r2SCAN+rVV10 on rescaled rev-vdW-DF2 geometries predicts that the Mo_Si defect in the topmost plane of the Si-terminated (10-12) surface of TaSi2 (Mo relaxes off the site) (remark: the same calculation in rev-vdW-DF2 missed its lab check on pure metals) has a substitution energy E_sub (Mo on the Si site, elemental solid reference states) of 2.55 eV and an impurity segregation energy, E(this site) − E(same site type 4.2 Å deep) of 0.32 eV.
r2SCAN+rVV10 gives the reaction Cl* + H* → HCl(g) (recombinative desorption) at neighbouring atoms of two dimers in one row (Ge-Cl and Ge-H) on strained Ge0.875Sn0.125(001)-(2×1):H, lattice-matched in plane to Ge (−1.9%), with the reaction site excluded from the H coverage (2.56 nm² cell) (remark: one random arrangement of the alloy; the saddle may be that of another motion) a zero-point energy correction to the activation energy of -0.04 eV.
ωB97M(2)//PBE0-D3(BJ) predicts that the gas-phase reaction GeCl4(OMe2) → GeCl4 + Me2O (remark: not checked against measurements; a ligand is only loosely held) has a bond dissociation energy at 298 K (as an enthalpy) of 14.2 kJ mol⁻¹.
r2SCAN-D4/SMD//B3LYP-D4 predicts that water attack on cluster-modeled SiGe (Ge(SiH3)3-SiH3) with Ge-Si bond rupture in aqueous solution (3 further explicit waters, in pure water, direct path with no adduct) (remark: this method missed its lab check) has a G_rel of the reactant complex (RC) at 25 °C, with the infinitely separated reactants set to zero of 24.3 kJ mol⁻¹, a ΔGTS vs. isolated reactants (Ge–O formation + Ge–Si scission + H transfer, T = 25 °C) of 215.5 kJ mol⁻¹ and a Gibbs free energy change from the separated reactants to the product complex at 25 °C of 46.1 kJ mol⁻¹.
r2SCAN+rVV10 predicts that m-phase Hf0.5Zr0.5O2 (P21/c) with a titanium content of 12.5% of all cations (clamped to the polar phase's (111) plane at 0% biaxial strain, in its own lowest orientation, one quasi-random Hf14Zr14Ti4O64 cell) (remark: not checked against measurements; the monoclinic phase is strongly distorted) has a mean strain-clamped static permittivity, electronic plus ionic of 28.6, a clamped out-of-plane static permittivity, long axis ≈55° and twofold axis ≈55° from the film normal, normal within its acute angle of 25.4, an ε∞ (mean) of 4.91, a smallest principal component of the clamped static dielectric tensor of 17.6, an intermediate principal value of the clamped static dielectric tensor of 28.9 and a largest principal static dielectric constant at fixed strain of 39.5.
DFT-HSE06 predicts that the N self-interstitial in β-trisilicon tetranitride (in its lowest form at each charge) (remark: it may have changed its form; not checked against measurements) has a change in defect formation energy at -2% biaxial strain in the (001) plane for charge state -1, with the Fermi level at the VBM of 122 meV and a change in defect formation energy at +2% biaxial strain in the (001) plane for charge state -1, with the Fermi level at the VBM of -707 meV.
DFT-r2SCAN predicts that an In atom (bonded to 5 O and 1 H; to 6 O without the defect; 2.08 Å from the defect) at an O vacancy holding two H (charge 0; as two H on metals; the missing O was bonded to 3 In; nearest metals In at 2.0 Å, In at 2.4 Å, In at 2.5 Å, In at 2.6 Å and In at 3.1 Å) in amorphous In-Ga-Zn oxide (In:Ga:Zn = 5:1:6) (remark: such values missed their lab check, which had only other elements; a learned potential made the glass; includes a lasting rearrangement of the glass) has a ¹¹⁵In nuclear quadrupole coupling constant (C_Q) of 245 MHz and an EFG tensor asymmetry of 0.69.
r2SCAN + SOC + Boltzmann transport with a constant mean free path gives Ca5Ir (Pnma, no. 62) (r2SCAN structure, axes c < a < b) (remark: the same calculation in r2SCAN missed its lab check) a low-field Hall coefficient R0 for H ∥ a at T = 295 K of -8.76 ×10⁻¹⁰ m³/C, an ordinary RH at 295 K (H ∥ b, low-field limit, negative if electron-like) of -3.95 ×10⁻¹⁰ m³/C, a low-field ordinary Hall coefficient RH at 295 K for B ∥ c of -3.72 ×10⁻¹⁰ m³/C and an ordinary RH at 295 K (low-field limit, directional average, negative if electron-like) of -5.48 ×10⁻¹⁰ m³/C.
DFT-PBEsol predicts that the band of the symmetric stretch of H bonded to two Si (one mode per cell) at the reacting site after the step Si2H6(g) → Si2H5* + H* (at the two atoms of one dimer (bare Si and bare Ge)) on silicon (001) (clean, 2x1 reconstruction) (2.4 nm² cell) (remark: the product may have lower forms) has a harmonic wavenumber of 970 1/cm.
B2GP-PLYP-D3(BJ)//ωB97X-D3(BJ) gives the gas-phase reaction e + SnBr2 → SnBr + Br⁺ + 2e (remark: not checked against measurements) a thermochemical onset at 0 K of 15.03 eV.
r2SCAN+rVV10//rev-vdW-DF2 gives the elementary step CH3C(O)NC* + * → CH3CO* + CN* on Ru(0001) (remark: not checked against measurements) a reaction energy at infinite separation of the adsorbed species of 0.03 eV.
PBE0-D3(BJ)//ωB97X-D3(BJ) predicts that dissociative electron ionisation of an isolated IrO(OH)2 molecule into IrO(OH)⁺, neutral OH and 2 outgoing electrons (remark: not checked against measurements) has a thermochemical onset at 0 K of 12.71 eV.
DD-r2SCAN gives S incorporated on the O sublattice in sapphire (aluminum(III) oxide) (net spin 0 μB at charge +4 and 1 μB at charge +3) (remark: it has rearranged away from the named sites; one charge is never the lowest (negative U); an unsure charge correction) a configuration-coordinate difference ΔQ between the q = +4 and q = +3 equilibrium geometries of 3.18 amu^½ Å and a largest shift in atomic position between the relaxed +4 and +3 charge states of 0.37 angstrom.
r2SCAN-D4//ωB97X-D3(BJ) predicts that the gas-phase dissociative electron attachment e⁻ + Hf(MeCp)2 → Hf(MeCp) + MeCp⁻ (remark: not checked against measurements; a ground state's spin is unsure) has a thermochemical onset at 0 K of 3.03 eV.
PBEsol (partly with r2SCAN force constants) + T-matrix and Boltzmann transport predicts that a Ni interstitial defect in boron nitride (BN) (F-43m, no. 216) (neutral) (remark: the same calculation in r2SCAN missed its lab check; rough, as a distortion around the defect is nearly unstable) has a κ_lat(300 K) at a defect concentration of 1×10¹⁷ cm⁻³ of 862 W/m·K, a 300 K lattice thermal conductivity at a defect density of 1E18 cm-3 of 816 W/m·K, a kL (300 K, defect conc. 1e19 cm⁻³) of 588 W/m·K and a lattice thermal conductivity (LTC) with 1 × 10^20 defects/cm^3 at T = 300 K of 204 W/m·K.
DFT-PBEsol predicts that Y-doped wurtzite AlN with Y on 25% of cation sites, confined to alternate (0001) planes (stress-free, Al36Y12N48 cell, single domain) (remark: the same calculation in r2SCAN+rVV10 missed its lab check) has a d33 of 10.1 pm/V, a d31 of -4.4 pm/V, a d15 of -7.8 pm/V and an effective piezoelectric coefficient d33,f of a clamped film along c of 6.12 pm/V.
DFT-r2SCAN predicts that a Ga atom (neighbours O at 1.80, 1.87, 1.89 and 1.90 Å; nearest metal Ga at 2.94 Å; 2.37 Å from the defect) at interstitial H (charge +1; as a hydroxyl; nearest metals Ga at 2.4 Å, Ga at 2.6 Å, Ga at 2.6 Å, Ga at 3.1 Å and Ga at 3.4 Å) in amorphous Ga2O3 (remark: such values missed their lab check; a learned potential made the glass; includes a lasting rearrangement of the glass) has a ⁷¹Ga quadrupolar coupling constant C_Q of -23.5 MHz and an EFG tensor asymmetry of 0.28.
DFT-r2SCAN predicts that an In atom (bonded to 6 O; 3.95 Å from the defect) at an O vacancy holding one H (charge +1; as H on metal; the missing O was bonded to 1 In, 1 Ga and 1 Zn; nearest metals Zn at 1.7 Å, In at 2.1 Å, Ga at 2.5 Å, Ga at 3.0 Å and Zn at 3.6 Å) in amorphous oxide with a metal composition of In:Ga:Zn = 2:1:1 (remark: not checked against measurements; a learned potential made the glass; includes a lasting rearrangement of the glass; without the cell's charged background, about 0.2 eV higher per unit of positive charge; with the core hole its sign may differ) has an initial-state chemical shift of the In 1s binding energy from its mean in the defect-free film of 0.11 eV and an In 1s BE shift (initial state only, same atom, defective minus pristine) of -0.09 eV.
DFT-r2SCAN gives cobalt disilicide (CoSi2) (Fm-3m, no. 225) (fluorite-type structure, under a constant hydrostatic tension of 2 GPa, in tension along [100], other stresses relaxed, stress and strain counted from the hydrostatic state) (remark: run without spin, though a magnetic state lies lower at the highest stress; past the first instability in r2SCAN) an interatomic distance for the most elongated Si–Si neighbor pair under 45% tensile strain of 3.865 angstrom, an interatomic distance for the most elongated Si–Si neighbor pair under 47.5% tensile strain of 3.932 angstrom, an interatomic distance for the most elongated Si–Si neighbor pair under 50% tensile strain of 3.998 angstrom, an interatomic distance for the most elongated Si–Si neighbor pair under 52.5% tensile strain of 4.065 angstrom, an interatomic distance for the most elongated Si–Si neighbor pair under 55% tensile strain of 4.132 angstrom and an interatomic distance for the most elongated Si–Si neighbor pair under 57.5% tensile strain of 4.198 angstrom.
HSE06-D3(BJ)//r2SCAN+rVV10 predicts that the reaction Si2H6(g) → Si2H5* + H* (dissociative adsorption; Si2H5 goes to the Ge atom and H to the Si atom) at the two atoms of one dimer (bare Si and bare Ge) on H-terminated Si(001)-(2×1) except at the reaction site (2.36 nm² cell) (remark: r2SCAN+rVV10 missed its lab check on barriers) has an activation energy from the adsorbed state of 0.27 eV, a transition state energy with respect to the isolated reactants of -0.40 eV, a reverse activation energy of 2.05 eV and an overall reaction barrier, maximum energy rise from any state to a subsequent state of 0.27 eV.
optB88-vdW//rev-vdW-DF2 predicts that the reaction 8 Mo(s) + (CH3)2NNH2(g) → 2 Mo2C(s) + 2 Mo2N(s) + 4 H2(g) (remark: not checked against measurements) has an electronic reaction energy ΔEr of -3.06 eV, a Gibbs free energy change at 200 °C for gaseous reactants and products each at 1 bar of -5.60 eV, a Gibbs free energy change at 300 °C for gaseous reactants and products each at 1 bar of -5.93 eV and a Gibbs free energy change at 400 °C for gaseous reactants and products each at 1 bar of -6.28 eV.
LAK on r2SCAN geometries gives an O atom (bonded to 1 In, 1 Ga and 1 Zn; to 2 In, 1 Ga and 1 Zn without the defect; 3.35 Å from the defect) at interstitial H (charge -1; as H on metal; nearest metals In at 1.7 Å, Zn at 2.8 Å, In at 3.1 Å, Ga at 3.2 Å and Ga at 3.2 Å) in amorphous In-Ga-Zn oxide (In:Ga:Zn = 3:2:1) (remark: such values missed their lab check; a learned potential made the glass; usually not the lowest form at this charge; the sign means little, as η is near 1) a NQCC C_Q for ¹⁷O of -2.97 MHz.
transition-state theory on ωB97M-V//r2SCAN+rVV10 predicts that the reaction O-H* + Hf(NMe2)4 → O-Hf(NMe2)3* + HNMe2 (Hf(NMe2)4 = tetrakis(dimethylamido)hafnium) at a full inhibitor layer of (dimethylamino)trimethylsilane (bound by SiMe3(NMe2) + H* → SiC3H9* + C2H7N; 3.9 per nm²) on amorphous Ta2O5 surface with an OH density of 4.7 nm⁻² (1.27 nm² cell, gas at 10 Pa) (remark: not checked against measurements; from a constrained structure, not a true saddle; one patch of a glass that a learned potential made; the final products' energy is unknown; the slab has a lower form; with estimated vibrations) has a log10 of net reaction events per site per second at 150 °C, disregarding competing reactions of -60.9, a log10 of net reaction events per site per second at 250 °C, disregarding competing reactions of -50.5 and a log10 of net reaction events per site per second at 350 °C, disregarding competing reactions of -43.5.
transition-state theory on optB88-vdW//r2SCAN+rVV10 predicts that the reaction C4H11OSi* → CH3* + C3H8OSi* at a full inhibitor layer of methoxytrimethylsilane (bound by SiMe3(OMe) → SiC4H11O* + ½ H2; 2.7 per nm²) on bare W(110) (1.48 nm² cell) (remark: r2SCAN+rVV10 missed its lab check on layers' densities and losses; a product that is written as adsorbed lies loose; other bonds change too; some of the layer's molecules broke further as it was packed; the products may lie far above their lowest places) has a lg(k_rev/s⁻¹), T = 250 °C of 6.5.